DFT results

Q: What does r²SCAN+rVV10 and r²SCAN give for BaAg2SnTeSe3 [P1] (remark: signs depend on the cell's orientation)?
A: The e21 is 0.17 C m⁻², the e22 is 0.24 C m⁻², the e23 is 0.06 C m⁻², the e24 is 0.00 C m⁻², the e25 is -0.05 C m⁻² and the e26 is -0.11 C m⁻².

Q: What does r²SCAN give for Y2Ag2SeS3 [Cm] (remark: signs depend on the cell's orientation)?
A: The e11 is 0.13 C m⁻², the e12 is -0.05 C m⁻², the e13 is -0.03 C m⁻², the e15 is -0.05 C m⁻², the e24 is 0.14 C m⁻² and the e26 is -0.09 C m⁻².

Task: estimate the r²SCAN result for YBiO2S [P3m1] (remark: signs depend on the cell's orientation).
Answer: e15 -1.00 C m⁻², e22 0.29 C m⁻², e31 -0.85 C m⁻² and e33 -0.02 C m⁻²

Q: What does r²SCAN give for TlBe2(BO3)F2 [R32] (remark: signs depend on the cell's orientation)?
A: The e11 is -0.05 C m⁻² and the e14 is -0.01 C m⁻².

Task: estimate the r²SCAN result for hafnium titanate (HfTiO4) [P1] (remark: signs depend on the cell's orientation).
Answer: e11 -0.10 C m⁻², e12 -0.40 C m⁻², e13 0.04 C m⁻², e14 0.10 C m⁻², e15 -0.08 C m⁻² and e16 1.26 C m⁻²

Q: What does r²SCAN+rVV10 and r²SCAN give for ZnInAlTeSe3 [P1] (remark: signs depend on the cell's orientation)?
A: The e31 is 0.01 C m⁻², the e32 is 0.01 C m⁻², the e33 is 0.02 C m⁻², the e34 is -0.01 C m⁻², the e35 is -0.02 C m⁻² and the e36 is 0.16 C m⁻².

Q: What does r²SCAN+U and HSE06 give for iron(II) titanate (FeTiO3) [Cc] (remark: signs depend on the cell's orientation)?
A: The e11 is 1.26 C m⁻², the e12 is -0.85 C m⁻², the e13 is -0.06 C m⁻², the e15 is 2.30 C m⁻², the e24 is 2.27 C m⁻² and the e26 is -0.70 C m⁻².

Q: What does r²SCAN+rVV10 and r²SCAN give for AgAlGeSe4 [I-4] (remark: signs depend on the cell's orientation)?
A: The e14 is 0.15 C m⁻², the e15 is -0.04 C m⁻², the e31 is 0.00 C m⁻² and the e36 is 0.11 C m⁻².

Task: estimate the r²SCAN result for Cu2TeS3 [Cc] (remark: signs depend on the cell's orientation).
Answer: e31 0.32 C m⁻², e32 0.26 C m⁻², e33 0.72 C m⁻² and e35 0.19 C m⁻²

Q: What does r²SCAN give for LiGa(SeO3)2 [I-42d] (remark: signs depend on the cell's orientation)?
A: The e14 is -0.21 C m⁻² and the e36 is 0.04 C m⁻².

Q: What does r²SCAN give for Na2BaSi2O6 [P21] (remark: signs depend on the cell's orientation)?
A: The e34 is 0.03 C m⁻² and the e36 is 0.05 C m⁻².

Q: What does r²SCAN+U and HSE06 give for chromium niobate (CrNbO4) [I41md] (remark: signs depend on the cell's orientation)?
A: The e15 is -1.42 C m⁻², the e31 is 0.19 C m⁻² and the e33 is -0.69 C m⁻².